Computed values

compound, space group, theory, remark, total magnetic moment per atom [μB per atom]
BaCaTiO₄, "C2/m, monoclinic", GGA-PBE, -, 0.00
ErZnF₅, "P2₁/m, monoclinic", r²SCAN, 4f moments left out, 0.00
ZrOsIr₄, "P4/mmm, tetragonal", r²SCAN, -, 0.00
HoCuS₂, "Pnma, orthorhombic", r²SCAN, 4f moments left out, 0.00
Si₇B₆O₂₃, "Ima2, orthorhombic", HSE, -, 0.00
(CNCl)₃(CO₂), "Pmm2, orthorhombic", r²SCAN, -, 0.00
NaBF4, C2221, GGA-PBE, -, 0.00
LuCoF₆, "P1̄, triclinic", r2SCAN+U, -, 0.00